Calculated properties

We ran r2SCAN meta-GGA on monoclinic Fe2Pt2Cu3Ni3 (#6) (remark: doubtful: it includes the strain energy of another functional's geometry) and found that its mixing energy relative to FePtNi3 and FePtCu3 in the R3m structure is 25.19 meV/atom.